Calculated properties

InAlP2 [P-4m2], Mo on Al's site
functional: HSE06 hybrid DFT
nearest-neighbour distance d_NN of Mo (neighbour: P), charge +1: 2.38 Å
Mo dopant offset from the lattice site at q = +1: 0.01 Å
nearest-neighbour distance d_NN of Mo (neighbour: P), charge 0: 2.38 Å
Mo dopant offset from the lattice site at q = 0: 0.00 Å
nearest-neighbour distance d_NN of Mo (neighbour: P), charge -1: 2.36 Å
Mo dopant offset from the lattice site at q = -1: 0.01 Å

a single Rh adatom on Mo(211)
functional: transition-state theory on RPBE with r2SCAN+rVV10's prefactor
remark: the same calculation in r2SCAN+rVV10 missed its lab check on barriers
hopping rate per path in the second easiest direction at 25 °C: 1.9e-11 s⁻¹
hopping rate per path in the second easiest direction at 100 °C: 7.4e-07 s⁻¹
hopping rate per path in the second easiest direction at 250 °C: 0.13 s⁻¹
hopping rate per path in the second easiest direction at 400 °C: 100 s⁻¹

ZnTe, point defect Mn_i
functional: HSE06 hybrid DFT
remark: a lower state may be missing; the guest may have taken a host atom's site; this method missed its lab check on levels
0–0 transition energy for electron capture starting from charge state +2: 1.22 eV
Franck–Condon shift for electron capture at charge +2: 0.44 eV
vertical emission energy for radiative electron capture by the +2 state: 0.78 eV
luminescence band width at 300 K for capture of an electron by the defect with charge +2: 0.36 eV

HfO2 on InGaZn4O7 (both amorphous), interstitial H (charge +1; 1.8 Å into the amorphous HfO2 from the interface; nearest its centre are H at 0.0 Å, O at 1.0 Å and O at 1.7 Å) in a stack
functional: PBEsol on HSE06 geometries
remark: atoms' shifts narrowly missed their lab check; one small model of the interface
defect-induced Zn 2p core-level binding-energy shift without final-state effects, for an individual atom 3.2 Å from the defect centre: 0.17 eV
defect-induced O 1s core-level binding-energy shift without final-state effects, for an individual atom 3.2 Å from the defect centre: 0.25 eV